DFT results

SiO₂(101) (α-cristobalite, 4.9 single silanols/nm²), band of the O-H stretch of weakly hydrogen-bonded OH bonded to Si (one mode per cell) at the reacting site before the step O-HfCl3* + NH3 → O-HfCl2(NH2)* + HCl (earlier: HfCl4 binds at O-H and loses Cl as HCl), lateral cell size 1.6 nm² by DFT (PBEsol) (remark: such values missed their lab check in r2SCAN+rVV10) => harm. freq. 3611 cm⁻¹